{"compound": "diamond-structure Si asymmetric tilt GB (Σ = 3, GB planes (331) and (5 5 11), tilt axis [1-10])", "method": "r²SCAN", "d_min(Si-Si) [angstrom]": 2.31}